DFT results

ScSr2O3Cl (P4/nmm, no. 129), (100) facet, film thickness 6.1 Å
functional: MACE-MPA-0 (machine-learned potential)
E_surf: 0.76 J/m2